Computed values

Task: estimate the PBEsol ΔSCF on r²SCAN+rVV10 geometries result for a surface Zn atom (bonded to 4 O; 1.9 Å below the adsorbate-free surface's top heavy atom) beside reacted TaCl5 (split into Cl4Ta (on In and O) and Cl (on Ga)) on amorphous InGaZnO4 bearing 6.9 OH groups per square nanometer (coverage 0.86 per nm²) (remark: its lab check passed, but had no case like this; one small patch, and a learned potential made the glass; the surface is metastable, as it has a lower form; other products may be lower).
Answer: Zn 2p3/2 CLS relative to the substrate component 0.31 eV